| crystal | case | functional | remark | C_Q(²H) [MHz] | EFG asymmetry parameter η |
|---|---|---|---|---|---|
| InGaZnO4 (amorphous, low density, 4.75 g/cm³) | H atom (of a hydroxyl; nearest O at 0.977 and 2.00 Å; its O has In at 2.24 Å (which has 6 O), In at 2.25 Å (6 O), In at 2.25 Å (5 O)) at interstitial H (charge +1; as a hydroxyl; nearest metals In at 2.8 Å, In at 2.8 Å, Ga at 2.8 Å, In at 2.9 Å and Ga at 2.9 Å) | HSE06 on r2SCAN geometries | such values missed their lab check, which had only other elements; a learned potential made the glass | 0.262 | 0.03 |